Computed values

1. hexagonal Ca₄H₁₄Mg₃ in P6̄2m: r²SCAN+rVV10 net moment 0.0 μB/atom
2. Li11Hf10O12N9 in Immm: HSE06 hybrid DFT net moment 0.0 μB/atom
3. monoclinic BiHLi₂O₃ in Pm: r²SCAN+D4 net moment 0.0 μB/atom
4. LuRhZn2 in Fm-3m: r²SCAN+rVV10 net moment 0.0 μB/atom
5. BaMgGa3 in I-4m2: r2SCAN meta-GGA net moment 0.0 μB/atom
6. tetragonal Hg₃Mg₄P₂ in I4/mmm: r2SCAN meta-GGA net moment 0.0 μB/atom
7. Sc6Rh30Ge19 in P-3: r2SCAN meta-GGA net moment 0.0 μB/atom
8. hexagonal AgBaPb in P6̄m2: r2SCAN meta-GGA net moment 0.0 μB/atom
9. columbite-type O₆V₂Zn: r2SCAN meta-GGA net moment 0.0 μB/atom
10. orthorhombic BiO₂Tl in Pmm2: HSE06 hybrid DFT net moment 0.0 μB/atom
11. orthorhombic IrLu₂Pd in Pmc2₁: r2SCAN meta-GGA net moment 0.0 μB/atom
12. rhombohedral H₂O₃Zr₂ in R3̄m: vdW-DF3-opt2 net moment 0.0 μB/atom